Relaxed structures from a DFT study of interstitial H in amorphous In-Hf oxide (In:Hf = 5:1)

They can include metastable forms and reference structures, such as a clean host or a free molecule. Learned potentials proposed many of the starting structures, and made any amorphous part.

A periodic cell (HHf10In50O95, charge +1), relaxed in r2SCAN:
156
Lattice="12.6403 0 0 0 12.6403 0 0 0 12.6403" pbc="T T T"
O 3.67 9.486 0.017
In 3.543 6.951 0.09
In 1.492 9.591 0.054
O 12.05 9.639 0.146
O 0.026 4.262 0.184
O 2.928 4.875 0.19
O 5.497 5.963 0.256
O 8.064 6.02 0.273
O 1.86 11.727 0.341
O 9.263 9.044 0.402
In 12.617 0.107 0.633
Hf 7.474 9.954 0.697
In 0.137 6.41 0.753
In 9.633 7.129 1.171
In 10.571 10.463 1.327
O 7.105 0.968 1.487
In 4.068 11.078 1.523
In 8.846 2.349 1.633
O 6.928 8.132 1.605
O 10.433 3.943 1.855
Hf 6.795 5.731 1.91
O 6.178 10.888 1.994
O 12.563 1.593 2.051
O 2.165 2.968 2.097
O 5.054 4.239 2.104
O 3.466 6.938 2.204
O 11.489 7.576 2.226
H 0.373 8.892 2.179
O 1.265 9.295 2.241
O 8.729 10.97 2.171
In 12.563 3.648 2.341
O 11.921 11.657 2.438
O 7.662 3.895 2.496
O 0.865 5.492 2.488
In 2.965 4.899 2.565
O 8.728 6.265 2.91
O 4.063 9.616 3.147
O 2.98 12.084 3.071
Hf 7.408 12.19 3.115
O 9.408 1.01 3.153
In 5.83 8.648 3.25
In 2.344 1.492 3.538
In 6.008 3.017 3.497
In 2.571 8.147 3.629
In 0.986 11.066 3.582
In 11.542 0.911 3.685
O 6.184 6.564 3.693
In 9.744 4.447 3.783
O 7.016 1.337 4.284
O 11.626 3.126 4.273
Hf 11.559 7.753 4.279
O 4.275 2.066 4.418
O 9.753 8.783 4.415
O 5.833 11.625 4.501
O 0.89 0.284 4.569
O 0.89 7.334 4.622
O 12.123 9.846 4.596
O 3.028 4.879 4.719
In 8.319 7.296 4.706
O 10.524 6.066 4.921
In 3.878 10.998 4.929
O 2.136 9.871 4.956
O 8.355 11.612 4.961
O 6.835 8.752 5.065
In 10.262 10.782 5.058
O 8.716 3.339 5.195
O 5.677 4.221 5.25
In 8.956 1.238 5.355
O 1.814 2.583 5.405
O 3.773 7.527 5.386
O 10.808 0.222 5.478
In 5.566 0.757 5.714
In 5.376 6.252 5.664
Hf 3.755 3.417 6.029
In 2.023 6.179 6.029
In 12.502 3.137 6.19
In 7.02 10.431 6.29
O 7.501 6.1 6.352
O 11.587 7.926 6.446
In 0.619 9.499 6.446
O 3.757 12.579 6.42
In 7.337 3.925 6.585
In 1.788 0.745 6.697
O 4.833 10.2 6.754
O 5.89 2.381 7.018
In 11.177 5.943 7.008
O 10.752 3.93 7.15
O 0.574 5.014 7.064
O 10.644 10.716 7.093
O 1.453 11.365 7.188
O 3.929 5.11 7.281
O 1.827 7.83 7.339
In 3.854 8.523 7.3
O 6.555 12.245 7.322
O 8.982 1.154 7.473
O 3.065 2.382 7.581
O 0.092 1.644 7.695
O 5.4 7.189 7.846
O 8.147 9.224 7.762
In 10.463 8.889 7.993
In 10.515 12.466 8.155
O 9.703 6.773 8.253
In 7.544 7.147 8.27
In 4.732 11.756 8.377
In 7.067 1.3 8.527
O 0.065 9.334 8.451
O 7.871 3.408 8.572
In 9.98 3.219 8.901
Hf 4.414 5.846 9.222
In 1.459 11.167 9.208
In 0.772 4.836 9.265
O 3.189 8.852 9.27
Hf 1.248 7.991 9.432
O 2.421 6.163 9.516
O 12.308 6.615 9.496
O 5.905 10.286 9.463
O 5.141 0.863 9.578
In 3.615 2.358 9.552
O 2.025 0.63 9.653
O 10.618 1.371 9.678
O 12.233 12.082 9.669
Hf 0.134 1.612 9.816
O 6.576 5.756 9.757
O 9.437 11.407 9.81
In 7.944 9.951 9.885
O 11.83 3.571 10.018
O 1.688 3.189 10.093
O 10.476 8.874 10.072
O 3.482 11.19 10.135
O 4.657 4.106 10.192
O 8.143 7.836 10.235
In 10.204 6.802 10.366
O 7.667 1.315 10.539
O 9.37 4.637 10.539
In 7.33 3.945 10.55
Hf 4.537 9.475 10.727
O 1.02 9.69 10.666
O 4.598 7.356 10.823
In 11.488 10.441 10.874
In 9.448 0.402 11.227
In 3.013 0.115 11.52
In 6.737 7.073 11.574
O 0.517 1.463 11.827
O 6.418 9.239 11.754
O 3.533 2.134 11.897
In 10.739 4.001 12.066
O 7.683 11.733 12.118
Hf 6.48 0.724 12.203
O 6.514 2.921 12.177
In 1.726 3.168 12.341
O 10.908 6.27 12.308
O 1.535 7.468 12.268
O 9.702 2.19 12.413
O 10.848 11.965 12.375
In 4.737 3.892 12.528
O 4.798 12.332 12.592

A periodic cell (HHf10In50O95, charge +1), relaxed in HSE06:
156
Lattice="12.6403 0 0 0 12.6403 0 0 0 12.6403" pbc="T T T"
O 3.659 9.548 0.013
In 1.488 9.602 0.039
In 3.53 6.905 0.114
O 12.053 9.665 0.132
O 0.014 4.274 0.178
O 2.921 4.837 0.206
O 5.493 5.944 0.267
O 8.051 6.045 0.29
O 1.812 11.748 0.282
O 9.272 9.042 0.433
In 12.605 0.124 0.603
Hf 7.482 9.957 0.707
In 0.12 6.404 0.78
In 9.63 7.127 1.185
In 10.573 10.485 1.31
O 7.117 0.993 1.489
In 4.106 11.076 1.528
In 8.864 2.363 1.647
O 6.922 8.146 1.625
O 10.418 3.957 1.886
Hf 6.791 5.728 1.921
O 12.386 1.618 1.966
O 6.195 10.91 1.993
O 2.109 2.932 2.144
O 5.027 4.209 2.112
O 3.441 6.903 2.216
O 11.483 7.566 2.237
H 0.397 8.905 2.175
O 1.28 9.313 2.236
O 8.741 10.976 2.17
In 12.551 3.63 2.338
O 11.938 11.651 2.415
O 7.641 3.892 2.487
O 0.849 5.46 2.489
In 2.938 4.866 2.577
O 8.725 6.264 2.93
O 4.092 9.603 3.149
O 3.002 12.075 3.051
Hf 7.43 12.206 3.117
O 9.389 1.008 3.153
In 5.849 8.64 3.272
In 6.011 3.019 3.506
In 2.394 1.478 3.569
In 2.589 8.155 3.62
In 0.99 11.072 3.565
In 11.541 0.902 3.661
O 6.179 6.562 3.704
In 9.767 4.452 3.806
O 7.018 1.343 4.295
O 11.646 3.114 4.285
Hf 11.57 7.76 4.289
O 4.294 2.067 4.433
O 9.767 8.774 4.448
O 0.897 0.297 4.511
O 5.842 11.632 4.503
O 0.911 7.35 4.609
O 12.132 9.858 4.613
O 3.015 4.866 4.73
In 8.328 7.295 4.716
O 10.542 6.064 4.926
O 2.15 9.892 4.934
In 3.895 11.001 4.918
O 8.357 11.601 4.96
O 6.862 8.755 5.064
In 10.263 10.779 5.072
O 8.736 3.336 5.202
In 8.967 1.231 5.35
O 5.684 4.216 5.264
O 10.805 0.204 5.432
O 1.834 2.562 5.431
O 3.791 7.517 5.386
In 5.58 0.75 5.723
In 5.384 6.238 5.671
Hf 3.761 3.421 6.04
In 2.025 6.19 6.011
In 12.519 3.141 6.188
In 7.023 10.433 6.285
O 7.507 6.093 6.36
O 11.607 7.915 6.45
In 0.655 9.518 6.426
O 3.766 12.573 6.399
In 7.354 3.913 6.584
In 1.813 0.756 6.714
O 4.836 10.196 6.747
O 5.938 2.367 7.011
O 0.581 5.026 7.049
In 11.178 5.943 7.006
O 10.582 10.718 7.108
O 10.777 3.938 7.168
O 1.462 11.386 7.194
O 3.936 5.113 7.285
O 1.853 7.846 7.31
In 3.885 8.515 7.294
O 6.551 12.23 7.33
O 8.964 1.121 7.456
O 3.105 2.367 7.59
O 0.127 1.671 7.689
O 8.13 9.213 7.765
O 5.413 7.18 7.853
In 10.484 8.882 7.981
In 10.446 12.435 8.199
O 9.713 6.781 8.255
In 7.552 7.142 8.278
O 0.082 9.351 8.41
In 4.739 11.746 8.376
In 7.064 1.293 8.529
O 7.888 3.405 8.58
In 9.989 3.235 8.906
In 0.764 4.84 9.245
Hf 4.405 5.853 9.232
In 1.438 11.177 9.208
O 3.214 8.825 9.259
Hf 1.258 7.996 9.38
O 5.12 0.864 9.545
O 2.406 6.166 9.503
O 12.317 6.62 9.484
O 5.899 10.283 9.479
In 3.609 2.362 9.562
O 2.003 0.622 9.68
O 10.602 1.373 9.665
O 12.206 12.069 9.662
Hf 0.123 1.612 9.801
O 6.569 5.76 9.781
O 9.405 11.396 9.837
In 7.928 9.935 9.862
O 11.827 3.577 10.009
O 10.5 8.874 10.05
O 1.676 3.196 10.067
O 3.474 11.184 10.11
O 4.619 4.119 10.193
O 8.144 7.835 10.241
In 10.219 6.817 10.367
O 7.657 1.272 10.534
In 7.345 3.964 10.548
O 9.377 4.645 10.54
O 1.027 9.665 10.642
Hf 4.527 9.469 10.736
O 4.577 7.35 10.865
In 11.486 10.437 10.876
In 9.443 0.413 11.236
In 3.027 0.102 11.512
In 6.729 7.078 11.588
O 0.461 1.506 11.811
O 6.413 9.229 11.767
O 3.498 2.134 11.885
O 6.493 2.923 12.127
In 10.746 3.999 12.054
O 7.685 11.736 12.147
Hf 6.493 0.724 12.218
In 1.698 3.178 12.297
O 10.898 6.276 12.312
O 9.665 2.223 12.406
O 1.541 7.471 12.358
O 10.841 11.973 12.358
In 4.729 3.876 12.532
O 4.795 12.36 12.604

A periodic cell (HHf10In50O95, charge +1), relaxed in r2SCAN:
156
Lattice="12.6403 0 0 0 12.6403 0 0 0 12.6403" pbc="T T T"
In 3.436 6.897 0.049
O 3.604 9.546 0.019
O 12.612 4.348 0.148
O 9.296 9.059 0.077
O 11.98 9.517 0.08
O 2.869 4.832 0.193
In 1.425 9.596 0.195
O 5.42 5.947 0.297
O 7.957 5.968 0.297
O 1.784 11.799 0.345
In 12.571 0.174 0.612
Hf 7.475 10.074 0.605
In -0.001 6.539 0.764
In 9.409 7.125 1.278
In 10.673 10.42 1.341
O 7.216 0.866 1.393
In 8.893 2.298 1.641
In 4.064 11.018 1.561
O 7.471 8.303 1.742
O 12.217 1.677 1.932
O 10.348 3.974 1.862
Hf 6.711 5.542 1.924
O 6.231 10.893 1.972
O 4.951 4.138 2.12
O 3.291 6.9 2.13
O 8.81 10.95 2.053
O 2.02 2.948 2.158
O 11.254 7.606 2.223
In 12.5 3.677 2.305
O 1.487 9.439 2.262
O 7.553 3.744 2.427
O 11.942 11.677 2.432
O 0.726 5.548 2.474
In 2.853 4.898 2.573
O 8.587 6.109 3.038
O 3.121 12.101 3.122
Hf 7.503 12.171 3.099
O 9.381 0.938 3.179
In 6.055 8.682 3.172
O 4.234 9.553 3.189
O 5.938 6.577 3.461
In 1.054 11.02 3.527
In 2.409 1.481 3.57
In 5.965 2.995 3.568
In 2.595 8.2 3.575
In 11.567 0.888 3.688
In 9.788 4.441 3.839
Hf 11.647 7.819 4.227
O 6.987 1.272 4.256
O 11.607 3.134 4.282
O 9.803 8.832 4.413
O 0.907 0.266 4.481
O 4.283 2.057 4.49
O 5.935 11.521 4.549
O 0.923 7.346 4.622
O 12.182 9.865 4.617
O 2.938 4.828 4.717
In 8.512 7.28 4.79
O 10.543 6.131 4.915
In 3.951 10.924 4.942
O 8.419 11.559 4.928
O 2.189 9.863 5.018
O 8.637 3.328 5.141
O 6.843 8.563 5.111
In 10.339 10.792 5.092
In 8.949 1.241 5.346
O 5.636 4.314 5.285
O 1.805 2.542 5.446
O 3.747 7.49 5.417
O 10.83 0.253 5.511
In 5.494 6.409 5.544
In 5.574 0.703 5.733
In 2.036 6.198 6.038
Hf 3.728 3.454 6.066
In 12.497 3.143 6.193
In 7.041 10.384 6.234
O 7.549 6.105 6.359
O 11.593 7.965 6.443
O 3.788 12.498 6.441
In 0.639 9.494 6.5
In 7.321 3.951 6.585
In 1.816 0.719 6.689
O 4.899 10.134 6.807
O 5.94 2.358 6.979
In 11.198 5.984 7.004
O 10.716 3.973 7.1
O 0.559 5.029 7.061
O 10.707 10.719 7.118
O 1.421 11.369 7.224
In 3.829 8.495 7.326
O 6.608 12.204 7.344
O 9.005 1.183 7.446
O 3.771 5.059 7.377
O 1.797 7.827 7.405
O 3.125 2.286 7.575
O 0.066 1.606 7.656
O 8.173 9.224 7.724
O 5.382 7.127 7.828
In 10.503 8.905 8.047
In 10.62 12.541 8.067
O 9.704 6.814 8.275
In 7.517 7.161 8.296
In 4.807 11.717 8.417
In 7.108 1.304 8.507
O 7.871 3.434 8.557
O 0.024 9.326 8.55
In 9.98 3.257 8.876
In 0.769 4.879 9.249
Hf 4.379 5.812 9.225
In 1.527 11.202 9.243
O 3.167 8.883 9.295
O 12.283 6.647 9.531
O 5.209 0.857 9.614
O 10.639 1.41 9.637
In 3.622 2.318 9.562
O 2.401 6.188 9.595
Hf 1.251 8.014 9.555
O 5.939 10.251 9.573
O 12.278 12.128 9.639
O 2.043 0.653 9.708
O 9.501 11.46 9.718
Hf 0.142 1.65 9.79
O 6.562 5.745 9.777
In 7.995 10.037 9.772
O 1.691 3.209 10.035
O 11.83 3.617 9.958
O 3.536 11.221 10.145
O 4.647 4.079 10.203
O 8.039 7.922 10.248
O 10.391 8.904 10.19
In 10.205 6.761 10.366
O 7.719 1.377 10.519
In 7.306 3.912 10.546
O 9.347 4.64 10.538
O 1.07 9.775 10.737
O 4.548 7.335 10.828
Hf 4.508 9.462 10.792
In 11.579 10.482 10.812
In 9.501 0.421 11.172
In 3.025 0.099 11.578
In 6.668 7.042 11.58
O 0.404 1.551 11.801
H 9.698 8.965 11.821
O 3.46 2.136 11.909
O 7.681 11.691 11.938
O 6.237 9.138 11.992
Hf 6.49 0.73 12.148
In 10.692 4.024 12.089
O 6.456 2.886 12.162
O 1.445 7.479 12.175
In 1.642 3.214 12.267
O 10.866 11.928 12.332
O 9.705 2.187 12.397
O 10.758 6.317 12.359
In 4.676 3.848 12.544
O 4.822 12.341 12.634

A periodic cell (HHf10In50O95, charge +1), relaxed in HSE06:
156
Lattice="12.6403 0 0 0 12.6403 0 0 0 12.6403" pbc="T T T"
O 3.6 9.608 0.011
O 4.811 12.378 0.007
O 12.597 4.343 0.15
In 3.426 6.86 0.076
O 9.299 9.082 0.081
O 11.978 9.576 0.087
O 2.857 4.805 0.201
In 1.422 9.602 0.184
O 5.417 5.923 0.3
O 7.941 6.018 0.327
O 1.741 11.812 0.281
In 12.576 0.204 0.59
Hf 7.472 10.094 0.61
In 12.627 6.512 0.797
In 9.404 7.152 1.297
In 10.658 10.501 1.308
O 7.191 0.912 1.429
In 4.087 11.022 1.567
In 8.9 2.302 1.664
O 7.511 8.365 1.786
O 12.158 1.677 1.911
O 10.348 3.966 1.885
Hf 6.707 5.52 1.929
O 6.234 10.921 1.97
O 8.81 10.983 2.04
O 4.946 4.114 2.121
O 2.008 2.927 2.207
O 3.294 6.868 2.152
O 11.256 7.568 2.239
O 1.527 9.469 2.249
In 12.507 3.649 2.308
O 7.547 3.735 2.442
O 11.957 11.687 2.413
O 0.727 5.507 2.48
In 2.841 4.871 2.588
O 8.591 6.105 3.048
O 3.135 12.098 3.107
Hf 7.505 12.186 3.111
O 9.375 0.939 3.182
In 6.067 8.669 3.184
O 4.26 9.545 3.185
O 5.955 6.573 3.461
In 1.053 11.022 3.514
In 2.431 1.466 3.59
In 5.96 2.973 3.561
In 2.609 8.211 3.554
In 11.576 0.877 3.678
In 9.806 4.443 3.849
Hf 11.649 7.82 4.24
O 6.996 1.277 4.283
O 11.628 3.123 4.291
O 0.914 0.265 4.449
O 9.815 8.818 4.439
O 4.296 2.048 4.499
O 0.943 7.363 4.602
O 12.186 9.874 4.633
O 5.933 11.532 4.555
O 2.942 4.823 4.727
In 8.509 7.276 4.784
O 10.545 6.125 4.919
In 3.959 10.933 4.931
O 8.415 11.535 4.921
O 2.205 9.875 4.992
O 6.86 8.563 5.104
In 10.334 10.784 5.109
O 8.682 3.323 5.159
In 8.966 1.234 5.344
O 5.648 4.297 5.284
O 3.772 7.479 5.417
O 10.824 0.228 5.473
O 1.824 2.526 5.46
In 5.498 6.38 5.533
In 5.584 0.698 5.748
In 2.043 6.209 6.013
Hf 3.735 3.451 6.069
In 12.52 3.147 6.189
In 7.036 10.38 6.226
O 7.547 6.094 6.357
O 11.616 7.944 6.441
O 3.796 12.494 6.424
In 0.684 9.505 6.471
In 7.339 3.934 6.573
In 1.839 0.726 6.708
O 4.898 10.133 6.799
O 5.978 2.348 6.977
O 0.567 5.045 7.04
In 11.194 5.975 6.991
O 10.749 3.972 7.12
O 10.615 10.711 7.139
O 1.439 11.38 7.23
In 3.872 8.48 7.319
O 8.979 1.139 7.432
O 3.782 5.054 7.379
O 1.832 7.84 7.371
O 6.6 12.188 7.351
O 3.156 2.275 7.576
O 0.113 1.643 7.656
O 8.145 9.195 7.713
O 5.396 7.112 7.844
In 10.538 8.883 8.036
In 10.522 12.492 8.131
O 9.721 6.812 8.28
In 7.525 7.138 8.297
In 4.807 11.705 8.415
In 7.098 1.295 8.508
O 0.044 9.333 8.489
O 7.896 3.436 8.551
In 9.993 3.275 8.886
In 0.76 4.88 9.219
Hf 4.371 5.811 9.232
In 1.503 11.21 9.244
O 3.195 8.858 9.281
O 12.294 6.653 9.524
Hf 1.265 8.018 9.483
O 5.182 0.856 9.573
O 10.615 1.41 9.629
In 3.613 2.317 9.561
O 2.386 6.187 9.578
O 5.933 10.253 9.588
O 12.241 12.108 9.625
O 2.015 0.644 9.726
In 7.98 9.997 9.724
Hf 0.125 1.648 9.77
O 6.558 5.732 9.801
O 9.43 11.461 9.753
O 11.833 3.62 9.942
O 1.68 3.215 10.005
O 3.521 11.213 10.124
O 4.61 4.082 10.201
O 8.04 7.908 10.245
O 10.412 8.911 10.165
In 10.229 6.771 10.369
O 7.693 1.39 10.518
In 7.323 3.903 10.537
O 9.355 4.642 10.551
O 1.058 9.738 10.707
Hf 4.5 9.457 10.797
In 11.576 10.482 10.827
O 4.528 7.328 10.868
In 9.47 0.442 11.184
In 3.033 0.091 11.567
In 6.657 7.04 11.585
O 0.369 1.59 11.785
H 9.684 8.973 11.828
O 3.434 2.139 11.889
O 6.24 9.131 12.001
O 7.682 11.749 11.998
O 6.444 2.912 12.147
In 10.677 4.03 12.111
Hf 6.485 0.756 12.186
In 1.621 3.235 12.202
O 1.448 7.477 12.285
O 10.866 11.969 12.309
O 9.661 2.214 12.403
O 10.75 6.326 12.366
In 4.661 3.84 12.538

A periodic cell (HHf10In50O95, charge -1), relaxed in r2SCAN:
156
Lattice="12.6403 0 0 0 12.6403 0 0 0 12.6403" pbc="T T T"
O 11.959 9.456 0.009
In 3.524 6.958 0.107
In 1.404 9.583 0.148
O 0.016 4.316 0.174
O 2.942 4.872 0.188
O 5.484 5.929 0.247
O 8.026 5.988 0.26
O 1.875 11.761 0.277
O 9.229 8.999 0.418
In 0.004 0.164 0.614
In 0.108 6.479 0.744
Hf 7.457 9.913 0.726
In 9.59 7.08 1.168
In 10.609 10.418 1.252
O 7.236 0.88 1.434
In 4.035 10.984 1.541
In 8.883 2.342 1.607
O 6.942 8.078 1.664
O 10.404 3.965 1.774
Hf 6.766 5.71 1.917
O 6.196 10.893 2.012
O 12.51 1.573 2.146
O 2.144 2.943 2.088
O 5.022 4.222 2.13
O 3.54 6.909 2.219
O 11.408 7.414 2.216
O 1.553 9.374 2.205
O 8.765 10.967 2.159
O 12.118 11.526 2.162
In 12.561 3.653 2.31
O 7.606 3.85 2.403
O 0.89 5.501 2.433
In 2.944 4.888 2.565
O 8.693 6.189 2.902
O 3.06 12.093 3.081
Hf 7.444 12.171 3.128
O 9.432 1.107 3.221
O 4.15 9.594 3.231
In 5.87 8.587 3.325
In 2.304 1.445 3.526
In 6.015 3.044 3.543
In 1.01 10.939 3.476
In 2.555 8.155 3.582
In 11.555 0.849 3.814
In 9.779 4.453 3.757
O 6.205 6.508 3.754
H 10.772 11.819 3.848
O 6.986 1.325 4.245
O 11.615 3.325 4.208
Hf 11.619 7.718 4.215
O 9.737 8.689 4.306
O 4.257 2.06 4.431
O 0.879 0.141 4.535
O 12.182 9.711 4.539
O 5.88 11.585 4.548
O 0.904 7.24 4.594
O 2.954 4.83 4.718
In 8.35 7.197 4.734
O 10.452 6.1 4.945
In 10.198 10.606 4.928
In 3.882 10.993 4.926
O 2.16 9.84 5.019
O 8.39 11.698 5.024
O 8.588 3.426 5.121
O 6.917 8.724 5.109
O 5.628 4.211 5.293
In 8.952 1.346 5.359
O 1.739 2.503 5.387
O 3.743 7.478 5.382
In 5.568 0.747 5.716
In 5.355 6.237 5.716
O 11.018 1.112 5.865
Hf 3.696 3.398 6.002
In 1.977 6.145 6.041
In 12.271 2.984 6.186
In 7.02 10.457 6.28
O 7.472 6.088 6.416
O 11.555 7.959 6.427
O 3.76 12.561 6.423
In 0.584 9.543 6.45
In 7.314 3.927 6.637
In 1.792 0.746 6.682
O 4.838 10.172 6.77
O 10.748 10.811 6.929
O 5.906 2.357 7.023
In 11.155 5.974 7.004
O 0.498 4.973 7.05
O 10.626 3.982 7.164
O 1.44 11.39 7.226
O 3.889 5.107 7.279
O 1.765 7.828 7.342
In 3.788 8.521 7.259
O 6.519 12.225 7.348
O 8.843 1.148 7.446
O 3.084 2.365 7.577
O 8.185 9.28 7.75
O 0.236 1.732 7.794
O 5.366 7.205 7.848
In 10.447 8.991 7.937
In 10.544 12.605 7.974
O 9.684 6.823 8.26
In 7.524 7.213 8.282
In 4.742 11.716 8.39
O 0.025 9.364 8.479
In 7.033 1.285 8.553
O 7.824 3.402 8.628
In 9.943 3.308 8.957
In 0.739 4.85 9.224
Hf 4.386 5.854 9.218
In 1.483 11.216 9.246
O 3.184 8.845 9.25
O 2.393 6.169 9.498
O 12.292 6.654 9.5
Hf 1.242 8.014 9.452
O 5.944 10.266 9.523
O 5.12 0.854 9.6
O 10.626 1.424 9.575
In 3.599 2.363 9.559
O 2.04 0.659 9.75
O 6.559 5.795 9.748
O 9.478 11.487 9.656
O 12.253 12.138 9.659
Hf 0.134 1.646 9.833
In 8.005 10.032 9.91
O 11.81 3.622 10.034
O 10.378 8.968 10.018
O 1.687 3.234 10.096
O 3.513 11.185 10.115
O 4.671 4.108 10.177
O 8.094 7.899 10.25
In 10.195 6.882 10.353
O 7.685 1.21 10.543
In 7.27 3.99 10.573
O 9.318 4.665 10.564
Hf 4.527 9.449 10.742
O 1.063 9.723 10.684
O 4.56 7.332 10.821
In 11.537 10.451 10.801
In 9.532 0.406 11.136
In 3.102 0.104 11.537
In 6.71 7.072 11.579
O 0.414 1.584 11.864
O 3.513 2.148 11.91
O 6.315 9.173 11.866
O 7.701 11.579 12.027
O 6.494 2.857 12.144
In 10.725 4.035 12.074
Hf 6.551 0.633 12.192
O 1.531 7.461 12.218
In 1.713 3.217 12.321
O 10.876 6.295 12.262
O 10.88 11.941 12.303
O 9.726 2.174 12.37
In 4.736 3.851 12.563
O 3.644 9.476 12.635
O 4.85 12.296 12.619

A periodic cell (HHf10In50O95, charge -1), relaxed in HSE06:
156
Lattice="12.6403 0 0 0 12.6403 0 0 0 12.6403" pbc="T T T"
O 11.978 9.495 0.044
In 3.516 6.906 0.125
In 1.424 9.595 0.145
O 12.635 4.317 0.164
O 2.929 4.832 0.197
O 1.8 11.78 0.22
O 5.483 5.909 0.256
O 8.017 6.024 0.279
O 9.244 9.015 0.446
In 12.617 0.192 0.585
Hf 7.468 9.937 0.731
In 0.096 6.476 0.76
In 9.589 7.093 1.178
In 10.609 10.447 1.266
O 7.192 0.935 1.457
In 8.881 2.361 1.638
In 4.099 10.992 1.555
O 6.924 8.112 1.665
O 10.359 3.998 1.776
Hf 6.762 5.715 1.926
O 12.223 1.63 2.021
O 6.217 10.924 2.013
O 2.06 2.893 2.15
O 4.978 4.184 2.134
O 8.764 10.984 2.144
O 3.519 6.872 2.222
O 11.399 7.407 2.239
O 1.581 9.386 2.2
O 12.126 11.558 2.167
In 12.544 3.651 2.309
O 7.57 3.861 2.399
O 0.894 5.486 2.404
In 2.914 4.85 2.569
O 8.679 6.214 2.914
O 3.116 12.087 3.073
Hf 7.475 12.209 3.136
O 9.362 1.045 3.195
O 4.183 9.581 3.233
In 5.897 8.586 3.345
In 6.004 3.038 3.541
In 1.04 10.929 3.456
In 2.365 1.423 3.571
In 2.582 8.157 3.566
In 11.532 0.705 3.691
In 9.804 4.502 3.767
O 6.194 6.512 3.76
H 10.661 11.719 3.755
O 11.668 3.553 4.219
Hf 11.621 7.748 4.236
O 6.989 1.347 4.276
O 9.753 8.714 4.348
O 0.875 0.147 4.413
O 4.27 2.059 4.455
O 0.921 7.267 4.573
O 12.202 9.737 4.572
O 5.897 11.597 4.559
O 2.927 4.815 4.727
In 8.367 7.211 4.748
In 3.911 10.995 4.921
O 10.403 6.154 4.968
O 2.192 9.854 4.999
In 10.203 10.618 4.984
O 8.394 11.7 5.041
O 8.626 3.433 5.115
O 6.947 8.731 5.11
In 8.986 1.354 5.349
O 5.629 4.197 5.301
O 1.755 2.458 5.418
O 3.763 7.464 5.388
In 5.588 0.743 5.734
O 11.048 1.158 5.668
In 5.363 6.218 5.721
Hf 3.69 3.409 6.005
In 1.966 6.161 6.018
In 12.253 2.94 6.124
In 7.027 10.46 6.278
O 7.473 6.075 6.42
O 11.592 7.937 6.436
In 0.646 9.545 6.432
O 3.779 12.558 6.42
In 7.339 3.914 6.619
In 1.828 0.769 6.752
O 4.848 10.17 6.766
O 5.982 2.336 7.024
O 0.505 5 7.043
In 11.155 5.945 6.978
O 10.696 10.808 6.978
O 10.657 3.959 7.172
O 1.449 11.413 7.224
O 3.911 5.105 7.282
O 1.811 7.836 7.321
In 3.835 8.507 7.261
O 8.899 1.108 7.438
O 6.535 12.211 7.365
O 3.12 2.364 7.59
O 0.205 1.727 7.77
O 8.189 9.249 7.752
O 5.39 7.194 7.863
In 10.485 8.953 7.933
In 10.465 12.51 8.124
O 9.714 6.804 8.263
In 7.547 7.177 8.289
O 0.068 9.369 8.435
In 4.749 11.719 8.391
In 7.064 1.272 8.55
O 7.862 3.399 8.619
In 9.968 3.299 8.961
In 0.737 4.85 9.192
Hf 4.386 5.856 9.227
O 3.213 8.824 9.248
In 1.455 11.206 9.239
Hf 1.262 8.01 9.414
O 2.393 6.165 9.491
O 12.319 6.657 9.523
O 5.931 10.267 9.52
O 5.11 0.859 9.563
O 10.603 1.41 9.625
In 3.602 2.363 9.572
O 12.209 12.1 9.646
O 2.008 0.642 9.735
O 9.404 11.464 9.729
Hf 0.118 1.646 9.81
O 6.561 5.783 9.776
In 7.972 9.977 9.873
O 11.819 3.618 10.011
O 10.427 8.955 10.001
O 1.678 3.232 10.059
O 3.499 11.184 10.095
O 4.638 4.116 10.178
O 8.118 7.87 10.247
In 10.229 6.878 10.353
O 7.665 1.213 10.543
In 7.297 3.982 10.561
O 9.334 4.65 10.574
Hf 4.523 9.452 10.748
O 1.056 9.696 10.67
In 11.54 10.431 10.842
O 4.554 7.332 10.863
In 9.486 0.406 11.193
In 3.077 0.094 11.528
In 6.71 7.074 11.59
O 0.404 1.597 11.832
O 6.354 9.183 11.835
O 3.479 2.146 11.892
O 6.473 2.877 12.11
In 10.704 4.031 12.102
O 7.691 11.639 12.088
Hf 6.53 0.663 12.217
In 1.68 3.232 12.262
O 10.869 6.308 12.273
O 1.546 7.467 12.293
O 10.869 11.942 12.302
O 9.672 2.192 12.385
In 4.724 3.841 12.562
O 3.657 9.549 12.633
O 4.823 12.335 12.625
